PdMnBr6 (#12) by r2SCAN+U+rVV10 -> Weiss temperature -191 K
V2MnSe4 (#12) by r²SCAN -> Weiss temperature 157 K
Ca2LuRuO6 (P21/c) by r²SCAN -> Weiss temperature -159 K
caledonite (Pb5Cu2(CO3)(SO4)3(OH)6) by r2SCAN+U+rVV10 -> Weiss temperature -9.2 K
C10H8CuN2O6V2 (#2) by r2SCAN+rVV10 -> Weiss temperature -0.27 K
Fe2Cs3F9 (#194) by r2SCAN+U -> Weiss temperature 9.1 K
TcThBa2O6 (#225) by r²SCAN -> Weiss temperature -218 K
MnTeS (#216) by r²SCAN -> Weiss temperature -405 K
C12H24Cl2CuMn2N4O8 (#2) by r2SCAN+rVV10 -> Weiss temperature -338 K
ScTaNbO6 (P42nm) by r²SCAN -> Weiss temperature -10 K
Co3(SeO3)3·H2O (#2) by r2SCAN+U -> Weiss temperature -38 K
Ga2FeSe3S (#1) by r²SCAN -> Weiss temperature -25 K
LiFeH2P2O6 (#122) by r2SCAN+U -> Weiss temperature -53 K
ReCdF6 (#148) by r²SCAN -> Weiss temperature -4.0 K
cubic Cu3B7O13Br boracite by r2SCAN+U -> Weiss temperature -19 K
PtK2CsO2 (#58) by r2SCAN+rVV10 -> Weiss temperature 0.87 K
K3Gd(PO4)2 (P21/m) by r²SCAN -> Weiss temperature -0.49 K
Ag2CuP2O7 (C2/c) by r2SCAN+U -> Weiss temperature -20 K
NbK2Br2Cl4 (#12) by r2SCAN+rVV10 -> Weiss temperature 2.7 K
PdNiSrO4 (#74) by r2SCAN+U -> Weiss temperature 9.5 K
MnHfTiO6 (P42nm) by r2SCAN+U -> Weiss temperature -13 K
C7H6CuMo2N4O7 (#2) by r2SCAN+rVV10 -> Weiss temperature -89 K
C12H18Mn3N4O18 (P-1) by r2SCAN+U+rVV10 -> Weiss temperature -10 K
Pt2CoK2S4 (#12) by r²SCAN -> Weiss temperature -52 K